Al on Ti's site in a stack of amorphous HfO2 and amorphous SiO2 between TiN(001) electrodes with 1.7 more O per nm², in the electrode's outer plane at interface 1 (with the amorphous HfO2), at a site bonded to 5 N + 1 O, 8.6×10¹³ per cm²; LAK (remark: one site in one model); Bader partial charge of Al 2.56 e
fluorinated α-Al₂O₃(0001), θ(F) = 10.2 nm⁻², top Al atom (originally bonded to 3 F and 3 O) carrying 1 I (the surface has 1 F fewer), in a rebuilt form of the surface, 1.37 nm² cell; r2SCAN+rVV10 (remark: the starting site has a lower form; the surface has many rebuilt forms, and lower ones may exist); q_Bader(Al) 2.57 e; outward relaxation of the Al atom -0.07 Å; shortest Al–surface bond length 1.74 Å; number of bonds still linking the Al atom to the surface 5
α-AlF₃(011̄2) (CN = 5 site), top Al atom (originally bonded to 5 F) carrying 2 Me2amd (the surface has 2 F fewer; Me2amd = N,N'-dimethylacetamidinate), 1.92 nm² cell; r2SCAN+rVV10 (remark: a state may be metastable); q_Bader(Al) 2.63 e; total net charge on the ligands (Bader) -1.56 e; outward relaxation of the Al atom 1.12 Å; shortest Al–surface bond length 1.82 Å; number of bonds still linking the Al atom to the surface 4
Al at Ti's lattice site in an m-HfO₂(001) stack between Ti₃AlC(001) electrodes, in the electrode's outer plane at interface 1, at a site bonded to 4 Al + 1 C + 1 O, 7.5×10¹³ per cm²; DFT-HSE06 (remark: one site in one model; run without spin; unstable Bader basins); Bader partial charge of Al 1.53 e
rhombohedral BaTiO₃, titanium-site aluminum; DFT-r2SCAN; Bader charge on Al for defect charge state q = +1 2.59 e; Bader charge on Al for defect charge state q = -1 2.59 e
anatase (TiO₂), aluminum interstitial defect; DFT-r2SCAN; Bader charge on Al for defect charge state q = +3 2.58 e
Si2ON2 (space group Cmc21), interstitial Al; DFT-r2SCAN (remark: the guest may have taken a host atom's site); Bader charge on Al for defect charge state q = 0 2.55 e; Bader charge on Al for defect charge state q = -1 2.54 e
ferroelectric LiNbO₃ (space group R3c), lithium-site aluminum; DFT-r2SCAN; Bader charge on Al for defect charge state q = +2 2.60 e
γ-InSe, aluminum interstitial defect; r2SCAN+rVV10 (remark: the guest may have taken a host atom's site); Bader charge on Al for defect charge state q = +1 1.98 e